Simulation summary

HSE06 ΔSCF on r2SCAN geometries gives an O atom (neighbours Ga at 1.83 Å (which has 4 O), In at 2.08 Å (5 O), Zn at 2.29 Å (5 O); 3.76 Å from the defect) at an O vacancy holding one H (charge -1; as H on metal; the missing O was bonded to 3 In; nearest metals In at 2.0 Å, In at 2.6 Å, In at 2.9 Å, Zn at 3.1 Å and In at 3.6 Å) in amorphous InGaZnO4 of low density (4.75 g/cm³) (remark: not checked against measurements; a learned potential made the glass; metals trap two of the electrons, and in HSE06 such forms are almost never as stable as charge +1; without the cell's charged background, about 0.2 eV higher per unit of positive charge) an O 1s core-level binding energy shift relative to the O average in the defect-free film of -0.86 eV.

HSE06 ΔSCF on r2SCAN+rVV10 geometries predicts that an O atom (in C4H8O; bonded to C, and to Si of the surface) of reacted butanal (turned into C5H11O (with CH3 from the slab, on Si)) on α-cristobalite SiO2(101) with 2.4 OSiMe3 and 2.4 OH per nm² (coverage 0.61 per nm²) (remark: not checked against measurements; one of several forms of this termination; other products may be lower) has a core-level O 1s binding-energy shift (relative to O bonded to C in gaseous butanal) of -1.75 eV.